Relaxed structures from a DFT study of CHCHCHCHCH adsorbed on Rh(100)

They can include metastable forms and reference structures, such as a clean host or a free molecule. Learned potentials proposed many of the starting structures, and made any amorphous part.

A slab (C5H5Rh80), relaxed in rev-vdW-DF2 with the first 48 atoms held:
90
Lattice="10.7803 0 0 0 10.7803 0 0 0 22.5" pbc="T T F"
Rh 0 0 6
Rh 2.695 0 6
Rh 5.39 0 6
Rh 8.085 0 6
Rh 0 2.695 6
Rh 2.695 2.695 6
Rh 5.39 2.695 6
Rh 8.085 2.695 6
Rh 0 5.39 6
Rh 2.695 5.39 6
Rh 5.39 5.39 6
Rh 8.085 5.39 6
Rh 0 8.085 6
Rh 2.695 8.085 6
Rh 5.39 8.085 6
Rh 8.085 8.085 6
Rh 1.347 1.347 7.906
Rh 4.043 1.347 7.906
Rh 6.738 1.347 7.906
Rh 9.433 1.347 7.906
Rh 1.347 4.043 7.906
Rh 4.043 4.043 7.906
Rh 6.738 4.043 7.906
Rh 9.433 4.043 7.906
Rh 1.347 6.738 7.906
Rh 4.043 6.738 7.906
Rh 6.738 6.738 7.906
Rh 9.433 6.738 7.906
Rh 1.347 9.433 7.906
Rh 4.043 9.433 7.906
Rh 6.738 9.433 7.906
Rh 9.433 9.433 7.906
Rh 0 0 9.811
Rh 2.695 0 9.811
Rh 5.39 0 9.811
Rh 8.085 0 9.811
Rh 0 2.695 9.811
Rh 2.695 2.695 9.811
Rh 5.39 2.695 9.811
Rh 8.085 2.695 9.811
Rh 0 5.39 9.811
Rh 2.695 5.39 9.811
Rh 5.39 5.39 9.811
Rh 8.085 5.39 9.811
Rh 0 8.085 9.811
Rh 2.695 8.085 9.811
Rh 5.39 8.085 9.811
Rh 8.085 8.085 9.811
Rh 6.743 1.347 11.723
Rh 1.339 1.355 11.733
Rh 4.041 1.353 11.723
Rh 9.44 1.355 11.738
Rh 6.741 4.048 11.731
Rh 9.44 4.034 11.733
Rh 1.359 4.054 11.748
Rh 4.051 4.051 11.739
Rh 1.356 6.746 11.739
Rh 6.731 6.736 11.729
Rh 9.438 6.737 11.723
Rh 1.353 9.437 11.731
Rh 4.041 9.427 11.729
Rh 6.735 9.43 11.722
Rh 9.433 9.438 11.723
Rh 4.017 6.712 11.754
Rh 8.087 0.002 13.55
Rh 5.43 2.678 13.541
Rh 8.082 5.393 13.544
Rh 8.08 8.089 13.548
Rh 10.763 8.125 13.541
Rh 2.698 10.777 13.544
Rh 5.394 10.775 13.548
Rh 10.778 0.001 13.553
Rh 2.738 2.634 13.62
Rh 0.036 2.731 13.648
Rh 8.086 2.693 13.553
Rh 5.399 5.401 13.551
Rh 10.72 5.433 13.62
Rh 2.706 8.095 13.551
Rh 5.39 8.085 13.551
Rh 2.716 5.411 13.884
C 3.118 3.927 15.207
C 1.232 5.813 15.207
C 0.674 3.369 15.628
C 2.099 3.037 15.66
H 4.097 3.923 15.708
C 0.342 4.794 15.66
H 1.228 6.793 15.708
H 0.026 2.722 16.233
H 2.381 2.188 16.295
H 10.273 5.076 16.295

A slab (C5H5Rh80), relaxed in rev-vdW-DF2 with the first 48 atoms held:
90
Lattice="10.7803 0 0 0 10.7803 0 0 0 22.5" pbc="T T F"
Rh 0 0 6
Rh 2.695 0 6
Rh 5.39 0 6
Rh 8.085 0 6
Rh 0 2.695 6
Rh 2.695 2.695 6
Rh 5.39 2.695 6
Rh 8.085 2.695 6
Rh 0 5.39 6
Rh 2.695 5.39 6
Rh 5.39 5.39 6
Rh 8.085 5.39 6
Rh 0 8.085 6
Rh 2.695 8.085 6
Rh 5.39 8.085 6
Rh 8.085 8.085 6
Rh 1.347 1.347 7.906
Rh 4.043 1.347 7.906
Rh 6.738 1.347 7.906
Rh 9.433 1.347 7.906
Rh 1.347 4.043 7.906
Rh 4.043 4.043 7.906
Rh 6.738 4.043 7.906
Rh 9.433 4.043 7.906
Rh 1.347 6.738 7.906
Rh 4.043 6.738 7.906
Rh 6.738 6.738 7.906
Rh 9.433 6.738 7.906
Rh 1.347 9.433 7.906
Rh 4.043 9.433 7.906
Rh 6.738 9.433 7.906
Rh 9.433 9.433 7.906
Rh 0 0 9.811
Rh 2.695 0 9.811
Rh 5.39 0 9.811
Rh 8.085 0 9.811
Rh 0 2.695 9.811
Rh 2.695 2.695 9.811
Rh 5.39 2.695 9.811
Rh 8.085 2.695 9.811
Rh 0 5.39 9.811
Rh 2.695 5.39 9.811
Rh 5.39 5.39 9.811
Rh 8.085 5.39 9.811
Rh 0 8.085 9.811
Rh 2.695 8.085 9.811
Rh 5.39 8.085 9.811
Rh 8.085 8.085 9.811
Rh 1.344 1.349 11.732
Rh 4.046 1.349 11.732
Rh 6.731 1.349 11.729
Rh 9.439 1.349 11.729
Rh 1.346 4.043 11.727
Rh 4.044 4.043 11.726
Rh 6.735 4.047 11.724
Rh 9.436 4.047 11.725
Rh 1.35 6.734 11.737
Rh 4.04 6.734 11.736
Rh 6.733 6.737 11.735
Rh 9.438 6.737 11.736
Rh 1.337 9.43 11.734
Rh 4.053 9.43 11.734
Rh 6.75 9.427 11.745
Rh 9.42 9.427 11.745
Rh 8.085 2.672 13.54
Rh 2.695 5.376 13.544
Rh 2.695 8.09 13.537
Rh 0.004 0.01 13.554
Rh 5.387 0.01 13.554
Rh 8.085 0.031 13.551
Rh 0.006 2.716 13.556
Rh 2.695 2.699 13.552
Rh 5.384 2.716 13.556
Rh 8.085 5.273 13.571
Rh 0.023 8.118 13.641
Rh 5.367 8.118 13.641
Rh 8.085 8.153 13.628
Rh 2.695 10.778 13.552
Rh 0 5.403 13.667
Rh 5.39 5.404 13.667
C 5.565 6.744 15.181
C 10.604 6.744 15.181
C 8.084 6.785 15.239
H 8.084 5.614 15.346
C 6.8 7.386 15.547
C 9.369 7.386 15.547
H 0.658 6.796 15.896
H 4.73 6.795 15.896
H 6.775 8.189 16.296
H 9.393 8.189 16.296

A slab (C5H5Rh80), relaxed in rev-vdW-DF2 with the first 48 atoms held:
90
Lattice="10.7803 0 0 0 10.7803 0 0 0 22.5" pbc="T T F"
Rh 0 0 6
Rh 2.695 0 6
Rh 5.39 0 6
Rh 8.085 0 6
Rh 0 2.695 6
Rh 2.695 2.695 6
Rh 5.39 2.695 6
Rh 8.085 2.695 6
Rh 0 5.39 6
Rh 2.695 5.39 6
Rh 5.39 5.39 6
Rh 8.085 5.39 6
Rh 0 8.085 6
Rh 2.695 8.085 6
Rh 5.39 8.085 6
Rh 8.085 8.085 6
Rh 1.347 1.347 7.906
Rh 4.043 1.347 7.906
Rh 6.738 1.347 7.906
Rh 9.433 1.347 7.906
Rh 1.347 4.043 7.906
Rh 4.043 4.043 7.906
Rh 6.738 4.043 7.906
Rh 9.433 4.043 7.906
Rh 1.347 6.738 7.906
Rh 4.043 6.738 7.906
Rh 6.738 6.738 7.906
Rh 9.433 6.738 7.906
Rh 1.347 9.433 7.906
Rh 4.043 9.433 7.906
Rh 6.738 9.433 7.906
Rh 9.433 9.433 7.906
Rh 0 0 9.811
Rh 2.695 0 9.811
Rh 5.39 0 9.811
Rh 8.085 0 9.811
Rh 0 2.695 9.811
Rh 2.695 2.695 9.811
Rh 5.39 2.695 9.811
Rh 8.085 2.695 9.811
Rh 0 5.39 9.811
Rh 2.695 5.39 9.811
Rh 5.39 5.39 9.811
Rh 8.085 5.39 9.811
Rh 0 8.085 9.811
Rh 2.695 8.085 9.811
Rh 5.39 8.085 9.811
Rh 8.085 8.085 9.811
Rh 1.35 1.336 11.722
Rh 4.044 1.347 11.722
Rh 6.736 1.347 11.722
Rh 9.43 1.336 11.722
Rh 1.34 4.042 11.738
Rh 4.034 4.047 11.732
Rh 6.746 4.047 11.732
Rh 9.44 4.041 11.738
Rh 1.345 6.733 11.736
Rh 4.04 6.743 11.741
Rh 6.74 6.744 11.741
Rh 9.435 6.733 11.736
Rh 1.347 9.42 11.728
Rh 4.048 9.432 11.728
Rh 6.732 9.432 11.728
Rh 9.433 9.42 11.728
Rh 8.079 -0.001 13.545
Rh 0 2.646 13.539
Rh 2.699 2.675 13.549
Rh 8.081 2.676 13.549
Rh 5.39 5.388 13.545
Rh 0 10.776 13.546
Rh 2.701 10.779 13.545
Rh 5.39 10.776 13.549
Rh 5.39 2.693 13.552
Rh -0.001 5.302 13.642
Rh 2.726 5.37 13.59
Rh 8.054 5.371 13.591
Rh 2.654 8.065 13.627
Rh 5.39 8.093 13.559
Rh 8.125 8.066 13.626
Rh -0.001 8.145 13.799
C 1.408 7.528 15.136
C 9.37 7.532 15.137
C 1.27 6.098 15.442
C 9.504 6.102 15.442
C 10.776 5.476 15.726
H 2.13 5.59 15.92
H 8.642 5.597 15.921
H 1.606 8.193 15.999
H 9.177 8.198 16
H 10.774 4.522 16.262

A slab (C5H5Rh80), relaxed in rev-vdW-DF2 with the first 48 atoms held:
90
Lattice="10.7803 0 0 0 10.7803 0 0 0 22.5" pbc="T T F"
Rh 0 0 6
Rh 2.695 0 6
Rh 5.39 0 6
Rh 8.085 0 6
Rh 0 2.695 6
Rh 2.695 2.695 6
Rh 5.39 2.695 6
Rh 8.085 2.695 6
Rh 0 5.39 6
Rh 2.695 5.39 6
Rh 5.39 5.39 6
Rh 8.085 5.39 6
Rh 0 8.085 6
Rh 2.695 8.085 6
Rh 5.39 8.085 6
Rh 8.085 8.085 6
Rh 1.347 1.347 7.906
Rh 4.043 1.347 7.906
Rh 6.738 1.347 7.906
Rh 9.433 1.347 7.906
Rh 1.347 4.043 7.906
Rh 4.043 4.043 7.906
Rh 6.738 4.043 7.906
Rh 9.433 4.043 7.906
Rh 1.347 6.738 7.906
Rh 4.043 6.738 7.906
Rh 6.738 6.738 7.906
Rh 9.433 6.738 7.906
Rh 1.347 9.433 7.906
Rh 4.043 9.433 7.906
Rh 6.738 9.433 7.906
Rh 9.433 9.433 7.906
Rh 0 0 9.811
Rh 2.695 0 9.811
Rh 5.39 0 9.811
Rh 8.085 0 9.811
Rh 0 2.695 9.811
Rh 2.695 2.695 9.811
Rh 5.39 2.695 9.811
Rh 8.085 2.695 9.811
Rh 0 5.39 9.811
Rh 2.695 5.39 9.811
Rh 5.39 5.39 9.811
Rh 8.085 5.39 9.811
Rh 0 8.085 9.811
Rh 2.695 8.085 9.811
Rh 5.39 8.085 9.811
Rh 8.085 8.085 9.811
Rh 4.043 1.345 11.731
Rh 9.434 1.338 11.744
Rh 1.354 1.352 11.721
Rh 6.731 1.353 11.718
Rh 4.044 4.047 11.731
Rh 6.745 4.048 11.735
Rh 1.335 4.057 11.747
Rh 1.347 6.735 11.728
Rh 4.047 6.732 11.729
Rh 6.747 6.739 11.727
Rh 9.434 6.718 11.735
Rh 1.351 9.435 11.726
Rh 4.043 9.441 11.731
Rh 6.738 9.439 11.723
Rh 9.431 9.427 11.727
Rh 9.433 4.035 11.754
Rh 8.069 2.674 13.546
Rh 2.715 8.088 13.539
Rh 5.367 8.09 13.538
Rh 2.683 0.007 13.552
Rh 5.41 0.01 13.552
Rh 0.013 2.665 13.55
Rh 2.694 2.692 13.552
Rh 5.394 2.695 13.55
Rh 2.713 5.389 13.555
Rh 5.41 5.387 13.558
Rh 0.067 8.066 13.591
Rh 7.971 8.068 13.594
Rh 0.068 5.364 13.711
Rh 8.088 5.406 13.655
Rh 8.112 10.759 13.665
Rh 10.764 10.753 13.651
C 9.447 10.069 15.068
C 9.356 5.387 15.212
C 9.401 8.605 15.152
H 8.342 8.122 15.377
C 10.452 7.733 15.642
C 10.331 6.285 15.744
H 9.226 4.458 15.79
H 9.487 10.666 15.998
H 0.478 8.187 16.23
H 0.219 5.851 16.5

A slab (C5H5Rh80), relaxed in rev-vdW-DF2 with the first 48 atoms held:
90
Lattice="10.7803 0 0 0 10.7803 0 0 0 22.5" pbc="T T F"
Rh 0 0 6
Rh 2.695 0 6
Rh 5.39 0 6
Rh 8.085 0 6
Rh 0 2.695 6
Rh 2.695 2.695 6
Rh 5.39 2.695 6
Rh 8.085 2.695 6
Rh 0 5.39 6
Rh 2.695 5.39 6
Rh 5.39 5.39 6
Rh 8.085 5.39 6
Rh 0 8.085 6
Rh 2.695 8.085 6
Rh 5.39 8.085 6
Rh 8.085 8.085 6
Rh 1.347 1.347 7.906
Rh 4.043 1.347 7.906
Rh 6.738 1.347 7.906
Rh 9.433 1.347 7.906
Rh 1.347 4.043 7.906
Rh 4.043 4.043 7.906
Rh 6.738 4.043 7.906
Rh 9.433 4.043 7.906
Rh 1.347 6.738 7.906
Rh 4.043 6.738 7.906
Rh 6.738 6.738 7.906
Rh 9.433 6.738 7.906
Rh 1.347 9.433 7.906
Rh 4.043 9.433 7.906
Rh 6.738 9.433 7.906
Rh 9.433 9.433 7.906
Rh 0 0 9.811
Rh 2.695 0 9.811
Rh 5.39 0 9.811
Rh 8.085 0 9.811
Rh 0 2.695 9.811
Rh 2.695 2.695 9.811
Rh 5.39 2.695 9.811
Rh 8.085 2.695 9.811
Rh 0 5.39 9.811
Rh 2.695 5.39 9.811
Rh 5.39 5.39 9.811
Rh 8.085 5.39 9.811
Rh 0 8.085 9.811
Rh 2.695 8.085 9.811
Rh 5.39 8.085 9.811
Rh 8.085 8.085 9.811
Rh 1.361 1.348 11.728
Rh 9.445 1.345 11.722
Rh 4.047 1.351 11.736
Rh 6.739 1.356 11.738
Rh 1.361 4.042 11.727
Rh 4.047 4.04 11.735
Rh 6.739 4.035 11.738
Rh 9.444 4.045 11.722
Rh 1.348 6.745 11.727
Rh 4.037 6.736 11.741
Rh 6.734 6.729 11.732
Rh 9.433 6.74 11.723
Rh 1.348 9.428 11.728
Rh 4.037 9.436 11.741
Rh 6.733 9.442 11.732
Rh 9.434 9.431 11.723
Rh 0.005 2.696 13.546
Rh 8.135 2.695 13.538
Rh 0 5.396 13.545
Rh 8.105 5.395 13.55
Rh 0.004 8.085 13.549
Rh 5.392 8.086 13.545
Rh 0.002 10.775 13.545
Rh 8.105 10.777 13.549
Rh 2.717 0.043 13.628
Rh 5.479 2.697 13.64
Rh 2.713 5.352 13.623
Rh 5.409 5.421 13.591
Rh 2.687 8.086 13.559
Rh 8.087 8.086 13.552
Rh 5.411 10.748 13.589
Rh 2.634 2.698 13.8
C 3.256 1.29 15.136
C 3.245 4.11 15.137
C 4.685 1.435 15.443
C 4.676 3.982 15.442
C 5.305 2.711 15.725
H 5.195 0.576 15.921
H 5.176 4.845 15.924
H 2.591 1.086 15.998
H 2.578 4.31 15.998
H 6.259 2.713 16.26
